Simulation summary

With PBEsol, we obtain for trigonal TaNbC (P3m1) (remark: without LO-TO splitting) a highest zone-center phonon of 653 cm-1.
With PET-OMAD-S (machine-learned potential), we obtain for orthorhombic HfTa2Si6 (C222) (remark: without LO-TO splitting) a highest zone-center phonon of 385 cm-1.
With SevenNet-l3i5 (machine-learned potential), we obtain for trigonal TaMoN2 (P-3m1) (remark: without LO-TO splitting) a highest zone-center phonon of 368 cm-1.
Calculations on SrLa (P-6m2) with SevenNet-0 (machine-learned potential) (remark: without LO-TO splitting) yield a highest zone-center phonon of 77 cm-1.
With PBEsol, we obtain for tetragonal Ru3Ag (P4/mmm) (remark: without LO-TO splitting) a highest zone-center phonon of 208 cm-1.
Calculations on Sb2OTe2 (C2/m) with SevenNet-l3i5+D3(BJ) (machine-learned potential) (remark: without LO-TO splitting) yield a highest zone-center phonon of 520 cm-1.
With EAM (force field), we obtain for orthorhombic CoPtNi (Imm2) (remark: without LO-TO splitting) a highest zone-center phonon of 259 cm-1.
Calculations on monoclinic AsPS3 (P2_1/c) with PET-OMat-S+D3(BJ) (machine-learned potential) (remark: without LO-TO splitting) yield a highest zone-center phonon of 461 cm-1.
With MACE-MPA-0 (machine-learned potential), we obtain for orthorhombic IrNiSi2 (Pmc2_1) (remark: without LO-TO splitting) a highest zone-center phonon of 403 cm-1.
With PBE, we obtain for hexagonal TaSiC2 (P6_3mc) (remark: without LO-TO splitting) a highest zone-center phonon of 714 cm-1.
Calculations on rhombohedral La2ScAlO6 (R-3) with PBE (remark: without LO-TO splitting) yield a highest zone-center phonon of 693 cm-1.
With PET-OMat-S+D3(BJ) (machine-learned potential), we obtain for monoclinic In2GaAs2Sb (Cm) (remark: without LO-TO splitting) a highest zone-center phonon of 243 cm-1.